Computed values

Q: What does HSE06@PBE give for boron suboxide (#166)?
A: The calculated band gap is 2.8 eV.